DFT results

CdPd$_{2}$Ca$_{2}$ [Immm], r2SCAN structure, axes a < b < c
functional: LAK + Boltzmann transport with a constant mean free path
remark: the same calculation in r2SCAN missed its lab check
ordinary weak-field Hall coefficient at 295 K (negative if electron-like) (field along a): -0.087 ×10⁻¹⁰ m³/C
ordinary weak-field Hall coefficient at 295 K (negative if electron-like) (field along b): -0.208 ×10⁻¹⁰ m³/C
ordinary weak-field Hall coefficient at 295 K (negative if electron-like) (field along c): -0.743 ×10⁻¹⁰ m³/C
ordinary weak-field Hall coefficient at 295 K (negative if electron-like) (averaged over directions): -0.346 ×10⁻¹⁰ m³/C

InTe [Fm$\bar{3}$m], r2SCAN structure
functional: r2SCAN + Boltzmann transport with a constant mean free path
remark: this method missed its lab check; without dispersion, so weakly bound layers or chains may lie too far apart
ordinary weak-field Hall coefficient at 295 K (negative if electron-like): -3.66 ×10⁻¹⁰ m³/C

GaNi$_{2}$Y$_{2}$ [Immm], r2SCAN structure, axes a < b < c
functional: r2SCAN + SOC + Boltzmann transport with a constant mean free path
remark: the same calculation in r2SCAN missed its lab check; a component's sign depends on the scattering that is assumed; so anisotropic that a polycrystal's value can lie far from the mean
ordinary weak-field Hall coefficient at 295 K (negative if electron-like) (field along a): 0.237 ×10⁻¹⁰ m³/C
ordinary weak-field Hall coefficient at 295 K (negative if electron-like) (field along b): 3.54 ×10⁻¹⁰ m³/C
ordinary weak-field Hall coefficient at 295 K (negative if electron-like) (field along c): 4.71 ×10⁻¹⁰ m³/C
ordinary weak-field Hall coefficient at 295 K (negative if electron-like) (averaged over directions): 2.83 ×10⁻¹⁰ m³/C

fluorite-type NbH$_{2}$, r2SCAN structure
functional: PBEsol + Boltzmann transport with a constant mean free path
remark: the same calculation in r2SCAN missed its lab check
ordinary weak-field Hall coefficient at 295 K (negative if electron-like): -1.34 ×10⁻¹⁰ m³/C

In$_{2}$IrLi [Fm$\bar{3}$m]
functional: PBEsol + Boltzmann transport with electron-phonon scattering
remark: the same calculation in r2SCAN missed its lab check on Hall coefficients for a constant mean free path
ordinary weak-field Hall coefficient at 295 K (negative if electron-like): 1.42 ×10⁻¹⁰ m³/C
phonon-limited Hall mobility at 295 K: 16 cm²/(V s)

PtLu [Pnma], r2SCAN structure, axes b < c < a
functional: HSE06 + Boltzmann transport with a constant mean free path
remark: the same calculation in r2SCAN missed its lab check; a component's sign depends on the scattering that is assumed
ordinary weak-field Hall coefficient at 295 K (negative if electron-like) (field along a): -1.26 ×10⁻¹⁰ m³/C
ordinary weak-field Hall coefficient at 295 K (negative if electron-like) (field along b): -0.554 ×10⁻¹⁰ m³/C
ordinary weak-field Hall coefficient at 295 K (negative if electron-like) (field along c): 0.625 ×10⁻¹⁰ m³/C
ordinary weak-field Hall coefficient at 295 K (negative if electron-like) (averaged over directions): -0.396 ×10⁻¹⁰ m³/C

Sc2RuIn [P4/mmm], r2SCAN structure
functional: r2SCAN + Boltzmann transport with a constant relaxation time
remark: this method missed its lab check on Hall coefficients for a constant mean free path
ordinary weak-field Hall coefficient at 295 K (negative if electron-like) (field along a): 2.64 ×10⁻¹⁰ m³/C
ordinary weak-field Hall coefficient at 295 K (negative if electron-like) (field along c): 6.12 ×10⁻¹⁰ m³/C
ordinary weak-field Hall coefficient at 295 K (negative if electron-like) (averaged over directions): 3.80 ×10⁻¹⁰ m³/C

Ta$_{4}$N$_{5}$ [I4/m], r2SCAN structure
functional: r2SCAN + Boltzmann transport with a constant relaxation time
remark: this method missed its lab check on Hall coefficients for a constant mean free path; so anisotropic that a polycrystal's value can lie far from the mean
ordinary weak-field Hall coefficient at 295 K (negative if electron-like) (field along a): -1.34 ×10⁻¹⁰ m³/C
ordinary weak-field Hall coefficient at 295 K (negative if electron-like) (field along c): -8.09 ×10⁻¹⁰ m³/C
ordinary weak-field Hall coefficient at 295 K (negative if electron-like) (averaged over directions): -3.59 ×10⁻¹⁰ m³/C

CsCl-type RhSc
functional: RPBE + Boltzmann transport with electron-phonon scattering
remark: the same calculation in r2SCAN missed its lab check on Hall coefficients for a constant mean free path; may not be converged
ordinary weak-field Hall coefficient at 295 K (negative if electron-like): 1.53 ×10⁻¹⁰ m³/C
phonon-limited Hall mobility at 295 K: 41 cm²/(V s)

NiLa [Cmcm], r2SCAN structure, axes a < c < b
functional: HSE06 + Boltzmann transport with a constant mean free path
remark: the same calculation in r2SCAN missed its lab check; so anisotropic that a polycrystal's value can lie far from the mean
ordinary weak-field Hall coefficient at 295 K (negative if electron-like) (field along a): -2.64 ×10⁻¹⁰ m³/C
ordinary weak-field Hall coefficient at 295 K (negative if electron-like) (field along b): 0.229 ×10⁻¹⁰ m³/C
ordinary weak-field Hall coefficient at 295 K (negative if electron-like) (field along c): -0.735 ×10⁻¹⁰ m³/C
ordinary weak-field Hall coefficient at 295 K (negative if electron-like) (averaged over directions): -1.05 ×10⁻¹⁰ m³/C

Ti3AuH3 [Pm-3n], r2SCAN structure
functional: PBEsol + Boltzmann transport with a constant relaxation time
remark: the same calculation in r2SCAN missed its lab check on Hall coefficients for a constant mean free path
ordinary weak-field Hall coefficient at 295 K (negative if electron-like): 5.03 ×10⁻¹⁰ m³/C

Zn$_{17}$La$_{2}$ [R$\bar{3}$m], r2SCAN structure
functional: HSE06 + Boltzmann transport with a constant mean free path
remark: the same calculation in r2SCAN missed its lab check
ordinary weak-field Hall coefficient at 295 K (negative if electron-like) (field along a): 2.70 ×10⁻¹⁰ m³/C
ordinary weak-field Hall coefficient at 295 K (negative if electron-like) (field along c): 3.71 ×10⁻¹⁰ m³/C
ordinary weak-field Hall coefficient at 295 K (negative if electron-like) (averaged over directions): 3.04 ×10⁻¹⁰ m³/C